First-principles data

[r2SCAN on HSE06 geometries] monoclinic hafnium(IV) oxide, W_Hf–Sn_Hf center, charge +1, spin 1/2, about C1 symmetry, nucleus: Hf with 7 O at 2.03 to 2.24 Å, 3.29 Å from the atom with the most spin: ∫(ρ↑ − ρ↓) dV over the atom's Voronoi cell = 0.001 electrons
[r²SCAN] Zn at the Ru(0001)/TiN(001) coincidence interface, 1 solute per 1.01 nm², 16:11 surface unit cell match, twist angle 4.3°, TiN strain 3.1% and -0.2% (remark: this method missed its lab check; an idealized interface, with no sites tried inside the TiN): Rice-Wang strengthening energy per solute atom (positive = strengthening, negative = embrittling), solute remaining on the TiN surface = 1.79 eV, change in ideal work of separation per unit area on solute segregation, solute remaining on the TiN surface = 0.28 J/m2
[r2SCAN+rVV10 on rev-vdW-DF2 geometries] bare β-Ga2O3(010), ordered monolayer of the thiol C10H5F17S (R-SH → RS* + H*, R = 1H,1H,2H,2H-perfluorodecyl, H* on a surface anion), 1-molecule cell, 1.46 molecules/nm² (remark: this kind of calculation missed its lab check; such changes were mostly too negative): coating-induced work function change Δφ from the vacuum level shift under flat-band conditions = -0.92 eV
[r²SCAN] monoclinic Hf0.5Zr0.5O2, space group P21/c, doped with zinc (3.12% of cation sites) and containing 1.56% compensating oxygen vacancies, epitaxially strained to the (111) plane of the polar phase at +2% biaxial strain, in its own lowest-energy orientation, single Zr16Hf15ZnO63 SQS (remark: not checked against measurements): tr(ε^S)/3 (static, relative) = 20.2, static permittivity normal to the film at fixed strain, with its long axis at about 55° to the film's normal, its twofold axis at about 55° to the film's normal and the normal within its obtuse angle = 21.3, mean high-frequency relative permittivity = 4.81, lowest principal static dielectric constant at constant strain = 17.1, middle eigenvalue of the static dielectric tensor at fixed strain = 21.3, largest eigenvalue of the static dielectric tensor at fixed strain = 22.1
[r²SCAN] cubic Si (elemental silicon) (Fd-3m), cleavage along a (111) plane doped with Ge at Si sites, Ge coverage 3.9 atoms nm⁻² or 1 per 2 primitive 1×1 cells, no net cell charge, cleavage through a 2.36 Å interlayer gap (remark: not checked against measurements; may depend on the slab's thickness; less certain, as the guest may lift the face's reconstruction): change in relaxed work of separation per Ge atom (bulk-to-surface segregation energy, negative if embrittling) = -0.23 eV, relative change in relaxed work of separation with respect to the pure crystal = -4.7 %, relaxed W_sep (total for the two surfaces) = 2.89 J/m2
[r²SCAN] amorphous ternary oxide containing gallium and zinc in a mole ratio of 1 to 2, Zn atom (bonded to 5 O; to 4 O without the defect; 3.74 Å from the defect) at interstitial H (charge -1; as a hydroxyl; nearest metals Ga at 2.3 Å, Zn at 2.4 Å, Zn at 2.6 Å, Zn at 2.7 Å and Zn at 3.0 Å) (remark: such values missed their lab check; a learned potential made the glass; metals trap two of the electrons, and in HSE06 such forms are almost never as stable as charge +1; includes a lasting rearrangement of the glass): QCC C_Q for Zn-67 = 13.8 MHz, asymmetry parameter of the nuclear quadrupole interaction = 0.73
[PBEsol (partly with r2SCAN force constants) + T-matrix and Boltzmann transport] ZnInGaO4 (R3m), Au on In's site, ordered model, neutral, 1e20 defects/cm³ (remark: the same calculation in r2SCAN missed its lab check; the real, disordered material conducts heat much less well): mean phonon-defect scattering rate τ⁻¹ at a frequency of 0.5 THz = 0.032 ns⁻¹, mean phonon-defect scattering rate τ⁻¹ at a frequency of 1 THz = 0.50 ns⁻¹, mean phonon-defect scattering rate τ⁻¹ at a frequency of 1.5 THz = 2.9 ns⁻¹, mean phonon-defect scattering rate τ⁻¹ at a frequency of 2 THz = 6.4 ns⁻¹, mean phonon-defect scattering rate τ⁻¹ at a frequency of 3 THz = 41 ns⁻¹, mean phonon-defect scattering rate τ⁻¹ at a frequency of 4 THz = 55 ns⁻¹
[HSE] rutile titanium(IV) oxide (P42/mnm), Rh_Ti defect, charge 0, spin 1/2, about C2h symmetry, nucleus: O with 2 Ti at 1.93 to 1.98 Å and 1 Rh at 1.98 Å, 1.98 Å from the atom with the most spin, mean of 2 alike: ¹⁷O A-tensor eigenvalue of smallest magnitude = 3.53 MHz, principal component of A(¹⁷O) with the second-largest magnitude = 5.49 MHz, largest-magnitude principal value of the ¹⁷O hyperfine tensor = -20.6 MHz, core-polarization contribution to the ¹⁷O isotropic hyperfine coupling constant = 5.79 MHz
[rev-vdW-DF2] solid Fe(C16H22Si2) (C16H22Si2 has SMILES C=C([Si](C)(C)[c-]1cccc1)[Si](C)(C)[c-]1cccc1), crystalline molecular solid, P21/c symmetry, primitive-cell Z = 4: density = 1.398 g cm⁻³, lattice parameter along the unique axis = 12.983 Å
[rev-vdW-DF2] bilayer of GaSe-type GaInS2 (S-Ga-In-S from the bottom) on ZrS2 in AbC CbbC stacking, stacking written from the bottom layer up, anion sites capitalized, lattice mismatch fully accommodated by strain (remark: not checked against measurements): energy relative to AbC AccA stacking = 69.80 meV per unit cell, vertical separation between the closest atomic planes of neighboring layers = 3.578 Å, out-of-plane potential difference (top minus bottom, in vacuum) = -208.8 mV
[harmonic transition-state theory on rev-vdW-DF2] reaction Ir(acac)(CO)2* → Ir(CH3C(O)CHC(CH2)O)(CO)2* + H* on Ir(100), acac: acetylacetonate (remark: this method missed its lab check on barriers; it probably has a faster way to split): log10(k_1/s⁻¹), forward step, T = 200 °C = 7.6, log10(k_1/s⁻¹), forward step, T = 300 °C = 8.5, log10(k_1/s⁻¹), forward step, T = 400 °C = 9.1, lg(k_rev/s⁻¹) at 300 °C, site-normalised, unit coverages = 0.3, log10 of the fraction of gas-phase collisions with the surface that lead to reaction at 300 °C = 0.0
[r²SCAN] amorphous 2:3:1 indium-gallium-zinc oxide, O atom (bonded to 2 In, 1 Ga and 1 Zn; 3.13 Å from the defect) at interstitial H (charge +1; as a hydroxyl; nearest metals Ga at 2.4 Å, Ga at 2.5 Å, Ga at 3.2 Å, Ga at 3.2 Å and In at 3.5 Å) (remark: not checked against measurements; a learned potential made the glass; includes a lasting rearrangement of the glass; without the cell's charged background, about 0.2 eV higher per unit of positive charge; with the core hole its sign may differ): O 1s binding energy shift in the initial-state approximation, relative to the O mean in the pristine film = 0.05 eV, O 1s binding energy shift in the initial-state approximation, relative to the same atom without the defect = 0.14 eV
[HISS] 3C-carborundum (F-43m), V_C defect, spin magnetic moments of 1 and 0 μB in charge states +1 and 0, respectively (remark: a lower electronic state was found; such values missed their lab check): reorganisation energy λ for q = +1, starting at the q = 0 equilibrium geometry = 0.81 eV, S_HR in charge state +1, from the geometry of charge state 0 = 19, effective phonon energy ħΩ in charge state +1, along the +1/0 configuration coordinate = 39 meV, reorganisation energy λ for q = 0, starting at the q = +1 equilibrium geometry = 0.71 eV, S_HR in charge state 0, from the geometry of charge state +1 = 16, effective phonon energy ħΩ in charge state 0, along the +1/0 configuration coordinate = 41 meV
[DD-r2SCAN] wurtzite aluminium nitride, Ti_Al–S_N center, lowest-energy configuration for each charge state (remark: not checked against measurements): ε(0/+) − E_v = 4.50 eV, pressure coefficient of the energy separation from the VBM up to the (+1/0) level = 10 meV/GPa, pressure dependence of the (+1/0) level depth below E_C, d(E_C − E_T)/dP = 34 meV/GPa
[G0W0@ωB97X-D3(BJ)//ωB97X-D3(BJ)] gaseous Ti(NH2)(NMe2), name: amido(dimethylamido)titanium (remark: not checked against measurements; a structure keeps a stray imaginary mode): ionization energy of occupied level 1, counted from the highest, degenerate levels grouped = 6.1 eV, ionization energy of occupied level 2, counted from the highest, degenerate levels grouped = 6.9 eV, ionization energy of occupied level 3, counted from the highest, degenerate levels grouped = 8.3 eV, ionization energy of occupied level 4, counted from the highest, degenerate levels grouped = 9.0 eV, ionization energy of occupied level 5, counted from the highest, degenerate levels grouped = 10.9 eV, ionization energy of occupied level 6, counted from the highest, degenerate levels grouped = 12.1 eV
[r2SCAN+rVV10] pristine wurtzite ZnO(10-10), reaction SiH3(NiPr2) → SiH3* + NiPr2* (dissociative adsorption), surface supercell of 1.34 nm² (remark: charge probably enters the slab's conduction band, so it's sensitive to the k-mesh and method; other bonds change too; the path was followed in a higher electronic state): difference in zero-point energy between the product and the separated reactants (product minus reactants) = -0.04 eV
[HSE] cubic yttrium sesquioxide, vanadium atom occupying an yttrium lattice site, 6-fold O-coordinated Y site, mean distance 2.28 Å, total magnetic moment 1 μB for q = +3 and 0 μB for q = +2 (remark: such energies were too low in their lab check): classical (Franck-Condon) emission energy for radiative electron capture at charge +3 = 4.02 eV
[r²SCAN] trigonal Ta2N (tantalum heminitride) (P-31m), osmium diffusion by exchange with a vacancy, substituting for Ta, as a complex with a vacant Ta site: net Bader charge of the Os atom in the transition state = -0.83 e, Os magnetic moment at the saddle point = 0 μ_B, transition-state relaxation volume = -0.3 Å^3, shortest Os-N interatomic distance at the saddle point = 2.09 Å, shortest Os-Ta interatomic distance at the saddle point = 2.56 Å
[r2SCAN+rVV10 on rev-vdW-DF2 geometries] bare (111)-oriented nickel surface, ordered monolayer of the thiol C8H18S (R-SH → RS* + ½ H2, R = octyl), 1-molecule cell, 3.85 molecules/nm² (remark: not checked against measurements; uncertain by about 0.2 μB): adsorption-induced change in the spin magnetic moment of the ferromagnetic slab = -0.2 μB per molecule
[harmonic transition-state theory on rev-vdW-DF2] reaction Al(N(CH3)2)3* → Al(N(CH3)2)2* + N(CH3)2* on Al/Cu-terminated η2-CuAl(001) (axes b < c < a) (remark: this method missed its lab check on barriers): log10(k_1/s⁻¹), forward step, T = 200 °C = 4.0, log10(k_1/s⁻¹), forward step, T = 300 °C = 5.6, log10(k_1/s⁻¹), forward step, T = 400 °C = 6.8, lg(k_rev/s⁻¹) at 300 °C, site-normalised, unit coverages = 4.0, log10 of the fraction of gas-phase collisions with the surface that lead to reaction at 300 °C = 0.0
[r²SCAN] amorphous ternary oxide containing gallium and zinc in a mole ratio of 1 to 1, O atom (bonded to 2 Ga and 1 Zn; 2.86 Å from the defect) at an O vacancy holding two H (charge +2; as one H on metal and a hydroxyl; the missing O was bonded to 2 Ga and 1 Zn; nearest metals Ga at 1.9 Å, Ga at 1.9 Å, Ga at 3.5 Å, Zn at 3.8 Å and Ga at 3.8 Å) (remark: such values missed their lab check; a learned potential made the glass; includes a lasting rearrangement of the glass): ¹⁷O QCC (C_Q) = 5.76 MHz, asymmetry parameter of the nuclear quadrupole interaction = 0.10
[r²SCAN] cubic Cu (copper) (Fm-3m), (100) cleavage with He occupying interstitial sites on the fracture plane, helium sheet concentration 3.92/nm², equivalent to 1 in every 4 primitive planar cells, neutral supercell, split at an interlayer distance of 1.79 Å and then relaxed, He on the exposed face: work function (of the face with He) = 4.54 eV
[r²SCAN] amorphous ternary oxide containing indium and gallium in a mole ratio of 2 to 1, In atom (bonded to 6 O at 2.13 to 2.32 Å), non-defective cell, melt-quench realization 5 (remark: such values missed their lab check, which had only other elements; a learned potential made the glass): indium-115 quadrupolar coupling C_Q = 269 MHz, asymmetry parameter of the nuclear quadrupole interaction = 0.62
[rev-vdW-DF2] Cl loss from SiH2Cl2* to give SiH2Cl* and Cl* on the Si-terminated (112) facet of tetragonal-phase WSi2 already carrying 12.9 O adatoms per nm², A = 1.24 nm² (remark: this method missed its lab check on clean surfaces' barriers; the barrier may be too high, as the path starts above the reactants' lowest state; the surface itself rearranges; the layer rearranges into a higher form than its reference, and a lower one may exist; may include a further rebuilding of the surface; it binds differently on the clean surface): TS energy shift, covered minus clean surface, gas-referenced = 2.00 eV
[r2SCAN+rVV10 on rescaled rev-vdW-DF2 geometries] O absorbed interstitially just under the (0001) surface of Ti, 1.9 O/nm², most stable site at a depth of 2.15–4.3 Å (remark: the same calculation in rev-vdW-DF2 missed its lab check on pure metals; magnetic, but relaxed without spin): E_abs (O reference: H2O(g) − H2(g), exothermic if < 0) = -3.92 eV, relative energy (on-surface oxygen taken as zero) = 0.09 eV
[harmonic transition-state theory on r2SCAN+rVV10//rev-vdW-DF2] the reaction AlH3(N(CH3)3)* → AlH3* + N(CH3)3* on Al/Rh-terminated RhAl(110) precovered with 15.8 Al per nm², 1.01 nm² cell (remark: the same calculation in rev-vdW-DF2 missed its lab check on clean surfaces' barriers; the surface itself rearranges; an adsorbed state may be short-lived; the barrier may be too high, as the path starts above the reactants' lowest state; may be too fast, as any rise to the separated fragments isn't counted): log10(k_1/s⁻¹), forward step, T = 200 °C = 4.9, log10(k_1/s⁻¹), forward step, T = 300 °C = 6.3, log10(k_1/s⁻¹), forward step, T = 400 °C = 7.4
[r2SCAN+rVV10] antipolar orthorhombic (Pbca) ZrO2 with Ga on 12.5% of the cation sites and compensating vacancies on 3.12% of the O sites, clamped to the polar phase's (111) plane at -2% biaxial strain, in its own lowest orientation, one quasi-random Zr28Ga4O62 cell: volume per cation site = 32.71 Å^3, in-plane film stress, averaged over the two in-plane directions (tensile > 0) = -4.2 GPa
[HSE06 ΔSCF on r2SCAN geometries] amorphous ternary oxide containing indium and zinc in a mole ratio of 2 to 1, O atom (neighbours Zn at 2.06 Å (which has 4 O), In at 2.17 Å (5 O), In at 2.18 Å (6 O), In at 2.18 Å (5 O); 3.25 Å from the defect) at an O vacancy (charge 0; the missing O was bonded to 3 In and 1 Zn; nearest metals In at 1.6 Å, Zn at 1.8 Å, In at 2.0 Å, In at 2.9 Å and In at 3.7 Å) (remark: not checked against measurements; a learned potential made the glass; includes a lasting rearrangement of the glass): ΔBE(O 1s) relative to the O mean in the defect-free film = 0.01 eV
[rev-vdW-DF2//r2SCAN+rVV10] LaCl3 (10-10), reaction La* + 3 Cl* + 2 HBr(g) → La vacancy + LaClBr2(g) + 2 HCl(g) at a top La atom (originally bonded to 8 Cl), cell area 1.96 nm² (remark: r2SCAN+rVV10 missed its lab check on which materials etch): energy change of the overall reaction per etched atom = 4.43 eV
[HSE] argutite (germanium(IV) oxide), Sc_Ge defect, charge 0, spin 1/2, about Cs symmetry, nucleus: Sc with 6 O at 1.96 to 2.16 Å, part of the defect, 2.16 Å from the atom with the most spin (remark: transition-metal guests' couplings missed their lab check): isotropic ⁴⁵Sc hyperfine coupling constant A_iso = -11.4 MHz, axial ⁴⁵Sc HFC parameter b (A_∥ = A_iso + 2b) = 0.30 MHz
[PBE0-D3(BJ) on r2SCAN+rVV10 geometries] porous methylated silica glass (SiCOH) containing two CH3 groups per three Si (modeled by Si27C18O45H54), reaction Si-O + CH3OH → Si-OCH3 + H-O of one molecule with one Si-O bond, attack on Si bonded to 3 O and 1 C, cleaving one typical 1.62 Å bond to O that bridges 2 Si at 150° (remark: the glass is a bond-switching model): calculated band gap E_g at Γ of the pristine host (no molecule present) = 7.70 eV, calculated HOMO–LUMO gap of the reactant-complex cell at Γ = 7.17 eV, calculated HOMO–LUMO gap of the transition-state cell at Γ = 6.96 eV, calculated Γ-point electronic gap of the cell in the reaction's final state = 7.57 eV
[r²SCAN] amorphous 2:1:1 indium-gallium-zinc oxide, In atom (bonded to 5 O; 3.90 Å from the defect) at an O vacancy with one H 2.3 Å away (charge -1; as H on metal; the missing O was bonded to 1 In, 1 Ga and 1 Zn; the metals nearest to the vacant site are Ga at 1.6 Å, In at 1.8 Å, Zn at 2.6 Å, Zn at 2.9 Å and Ga at 3.4 Å) (remark: not checked against measurements; a learned potential made the glass; metals trap two of the electrons, and in HSE06 such forms are almost never as stable as charge +1; without the cell's charged background, about 0.2 eV higher per unit of positive charge; with the core hole its sign may differ): In 1s binding energy shift in the initial-state approximation, relative to the In mean in the pristine film = -0.11 eV, In 1s binding energy shift in the initial-state approximation, relative to the same atom without the defect = -0.11 eV